| Formula | Space group | Case | Functional | Remark | Top optical phonon [cm⁻¹] |
|---|---|---|---|---|---|
| Ba2YSbO6 | No. 148 | - | SevenNet-l3i5+D3(BJ) (machine-learned potential) | without LO-TO splitting | 747 |
| CaIrSn | No. 129 | (001) biaxial strain, ε = -1.5% | PET-OMat-S (machine-learned potential) | without LO-TO splitting | 209 |
| Sn2STeSe2 | Cm | - | DFT-LDA | without LO-TO splitting | 337 |
| MnPtNi2 | No. 123 | - | DFT (r2SCAN) | without LO-TO splitting | 262 |
| Sn2PtS4Se2 | No. 12 | +1% biaxial strain parallel to (100), zero out-of-plane strain | rVV10 | without LO-TO splitting | 295 |
| Al2S3 | No. 60 | same cell size and shape as Ga2S3 | hybrid DFT (HSE06) | without LO-TO splitting | 415 |
| BaGa4Al3 | No. 123 | - | PET-OMat-S (machine-learned potential) | without LO-TO splitting | 304 |
| CaCu2SiS4 | No. 121 | - | MACE-MPA-0 (machine-learned potential) | without LO-TO splitting | 490 |
| TaNbRh2Pt2Zn2 | No. 21 | - | DFT (PBEsol) | without LO-TO splitting | 245 |
| RbMgCsF4 | No. 107 | same cell size and shape as RbMgTlF4 | DFT (r2SCAN) | without LO-TO splitting | 459 |
| KNaTeBr6 | No. 149 | - | DFT (r2SCAN) | without LO-TO splitting | 196 |
| SrTaP2O8 | C2/m | +2% biaxial strain in the (001) plane | DFT (PBEsol) | without LO-TO splitting | 1173 |